Calculated properties

Al8As7Sb (space group #216), Sn_Sb, an ordered alloy; r²SCAN; nearest-neighbour Sn–Al distance, charge state 0 2.55 Å; displacement of Sn from the lattice site in charge state 0 0.08 Å